Calculated properties

r2SCAN+rVV10 with independent particles and G0W0's gap, at long wavelengths gives zinc blende Sn0.5Si0.5 a static birefringence Δn (IPA) of 0.000 and a zero-frequency IPA refractive index n(0) of 3.68.

r2SCAN gives KPt3(CN)7 (#40) an average volume per atom of 18.9 A^3/atom.